W at the hcp Ru (21-31) twin grain boundary, one solute atom per 0.93 nm²; r²SCAN (remark: not checked against measurements; the host has moments that may be an artifact); free-surface segregation energy from a substitutional site in bulk Ru (negative if bound) (solute left where the cleavage finds it): 0.28 eV
Co at the coincidence interface between Ru(0001) and β-Si3N4(0001), one solute atom per 1.58 nm², matched at 25:3 surface cells, rotated by 30°, Si3N4 strained by 2.6% and 2.6%; r²SCAN (remark: not checked against measurements; an idealized interface, with no sites tried inside the Si3N4; includes a transfer of charge that parted faces wouldn't have); free-surface segregation energy from a substitutional site in bulk Ru (negative if bound) (solute on the Si3N4 fracture surface): -0.16 eV